With revPBE, we obtain for Ga1 In3 Pt2 [P-4m2] a DOS near EF (about ±0.2 eV) of 0.427 states/eV per atom. With MACE-MPA-0 (machine-learned potential), we obtain for Ca1 O2 Os1 Se1 [P4/mmm] (under 3 GPa pressure) a cell volume per atom of 15.5 Å³/atom. Calculations on CuAu-ordered Ga2PAs [P-4m2] with SevenNet-0 (machine-learned potential) yield a cell volume per atom of 22.1 Å³/atom. Calculations on YScNb2O8 [P1] (-1% uniaxial strain along [010]) with MACE-MPA-0 (machine-learned potential) yield an E(ε) − E(0) of 0.702 meV/atom and a σ_uniaxial (tensile > 0) of -1.873 GPa. In the lab, unstrained Cs2SnCl6 (vacancy-ordered double perovskite, Fm-3m) shows a band gap of 3.9 eV. Calculations on vacancy-ordered double perovskite Cs2SnCl6 ((001) in-plane biaxial strain of +1.5%) with DFT-r2SCAN yield a theoretical band gap of 3.20 eV. With PET-OMAD-S (machine-learned potential), we obtain for wurtzite GaP [P63mc] (uniaxial strain ε = -1.2% along [11-20]) an E(ε) − E(0) of 1.148 meV/atom and a σ_uniaxial (tensile > 0) of -1.511 GPa. With DFT-r2SCAN, we obtain for O1 Pb3 Sn1 [Pm-3m] a ΔHf of -0.31 eV/atom. Calculations on a nanosheet of Cd1 O2 Pb1 (biaxially strained in plane by -1%) with rev-vdW-DF2 (remark: doubtful) yield an ionization potential (IP) of 4.15 eV.